LAK predicts that Sr₂TiSnO₆ (P4/mmm, #123) (in the Sr₂PbSnO₆ lattice) has a calculated energy band gap of 2.18 eV.